- m-phase HfO2 (P21/c) containing lanthanum at 6.25% and vanadium at 6.25% of all cations, 0 GPa, Hf28La2V2O64 quasirandom supercell, single configuration: r2SCAN+rVV10 average Bader charge per La atom 2.14 e, average Bader charge per Hf atom 2.72 e, average Bader charge per V atom 2.36 e, average Bader charge per O atom -1.33 e